DFT results

Task: estimate the r2SCAN result for As₄Ba₂Pt₃Rh (No. 115).
Answer: electron occupation of the 5p subshell per barium atom 6.0, normalized first moment of the occupied Ba 5p projected density of states about EF -13.24 eV, electron occupation of the 4d subshell per rhodium atom 8.5, normalized first moment of the occupied Rh 4d projected density of states about EF -2.29 eV, electron occupation of the 5d subshell per platinum atom 9.0 and normalized first moment of the occupied Pt 5d projected density of states about EF -3.65 eV

Q: What does r2SCAN give for SrNiZn2Ga (P4/mmm)?
A: The electron occupation of the 3d subshell per nickel atom is 9.0, the normalized first moment of the occupied Ni 3d projected density of states about EF is -2.45 eV, the electron occupation of the 3d subshell per zinc atom is 10, the normalized first moment of the occupied Zn 3d projected density of states about EF is -7.43 eV, the electron occupation of the 4s subshell per gallium atom is 1.5 and the normalized first moment of the occupied Ga 4s projected density of states about EF is -6.43 eV.

Task: estimate the r2SCAN result for La₃Pt₅ (No. 12).
Answer: electron occupation of the 5d subshell per lanthanum atom 2.0, normalized first moment of the occupied La 5d projected density of states about EF -2.88 eV, electron occupation of the 4f subshell per lanthanum atom 0.2, normalized first moment of the occupied La 4f projected density of states about EF -2.29 eV, electron occupation of the 5d subshell per platinum atom 9.0 and normalized first moment of the occupied Pt 5d projected density of states about EF -3.14 eV

Task: estimate the r2SCAN result for Ir₃Np₂Rh₃ (No. 47).
Answer: electron occupation of the 6d subshell per neptunium atom 2.9, normalized first moment of the occupied Np 6d projected density of states about EF -3.55 eV, electron occupation of the 5f subshell per neptunium atom 3.9, normalized first moment of the occupied Np 5f projected density of states about EF -1.11 eV, electron occupation of the 4d subshell per rhodium atom 8.1 and normalized first moment of the occupied Rh 4d projected density of states about EF -2.76 eV